Computed values

| Formula | Symmetry | System | Theory | Remark | Result |
|---|---|---|---|---|---|
| beta-MgPd3 | Pm-3m | - | r2SCAN meta-GGA | - | density of states within about 0.2 eV of the Fermi level 0.891 states/eV per atom |
| PtNiCu6 | P4/mmm | +4.5% biaxial strain parallel to (001), zero out-of-plane strain | PW91+SOC | - | density of states within about 0.2 eV of the Fermi level 0.547 states/eV per atom |
| ZrTiN2 | R-3m | -2.4% (0001) biaxial strain | r2SCAN meta-GGA | - | density of states within about 0.2 eV of the Fermi level 0.370 states/eV per atom |
| TaW3Ag | Cm | at 2.5 GPa | DFT (PBE) | - | density of states within about 0.2 eV of the Fermi level 0.639 states/eV per atom |
| TiRuNiSi2 | I-4m2 | - | SCAN | - | density of states within about 0.2 eV of the Fermi level 0.542 states/eV per atom |
| WMoN2 | P3m1 | -1% (10-10) biaxial strain | DFT (PBEsol) | - | density of states within about 0.2 eV of the Fermi level 0.333 states/eV per atom; energy relative to the unstrained cell 5.046 meV/atom; mean in-plane stress, positive in tension -8.125 GPa |
| B20 RhGe | P213 | - | SCAN | doubtful | density of states within about 0.2 eV of the Fermi level 0.180 states/eV per atom |
| fcc Cu | - | - | WC | - | density of states within about 0.2 eV of the Fermi level 0.298 states/eV per atom; mean Fermi velocity 10.88 10⁵ m/s |
| Ge2SbAuTe5 | P3m1 | -1% biaxial strain in the (0001) plane | DFT (PBE) | - | density of states within about 0.2 eV of the Fermi level 0.643 states/eV per atom; energy relative to the unstrained cell 0.990 meV/atom; mean in-plane stress, positive in tension -0.577 GPa |
| TaSi2CGe2 | Imm2 | - | optB86b-vdW | - | density of states within about 0.2 eV of the Fermi level 0.325 states/eV per atom |
| Fe3NiP4 | Pm | +1.5% strain applied along the [100] axis | DFT (PBE) | - | density of states within about 0.2 eV of the Fermi level 0.401 states/eV per atom |
| B2 NiAl | Pm-3m | at 4 GPa | DFT-LDA | - | density of states within about 0.2 eV of the Fermi level 0.386 states/eV per atom; mean Fermi velocity 7.677 10⁵ m/s |
| NbMo | Pm-3m | - | DFT (PBEsol) | - | density of states within about 0.2 eV of the Fermi level 0.580 states/eV per atom; mean Fermi velocity 8.528 10⁵ m/s |
| InB3N4 | Pmm2 | - | r²SCAN+rVV10 | - | density of states within about 0.2 eV of the Fermi level 0.112 states/eV per atom |
| AgIn | P3m1 | +1.6% strain applied along the [0001] axis | revPBE | doubtful | density of states within about 0.2 eV of the Fermi level 0.330 states/eV per atom |
| HfTiN2 | Pmmn | -3% biaxial strain in the (001) plane | DFT (PBEsol) | - | density of states within about 0.2 eV of the Fermi level 0.351 states/eV per atom |